LDA run on 5-layer stack of WS2 in AbA BcB CbC AcA CaC stacking, registry given bottom first, anions in caps (remark: not checked against measurements; the LDA lacks long-range dispersion) finished: interlayer binding energy per interface = 12.39 meV/Å^2
rev-vdW-DF2 run on a bilayer of MoSSe (S-Mo-Se from the bottom) sliding from AbA BcB to AbA CaC stacking, sites lettered from the bottom, anions in capitals (remark: not checked against measurements; sensitive to the choice of valence shells) finished: interlayer binding energy (in AbA BcB stacking) = 23.10 meV/Å², sliding barrier (out of AbA BcB stacking) = 20.95 meV per unit cell, sliding barrier per area (out of AbA BcB stacking) = 2.322 meV/Å², interlayer sliding barrier starting from the AbA CaC configuration = 12.83 meV per unit cell, peak interlayer shear stress (out of AbA BcB stacking) = 597 MPa